With optPBE-vdW, we obtain for Fe2Pd4Ni5 [C2/m] a net spin moment of 0.92 μ_B/atom.
Calculations on the (010) surface of CdSnZnO3 [P21/m] (6.6 Å film) with r²SCAN+D3(BJ) yield a surface energy γ of 0.82 J/m2.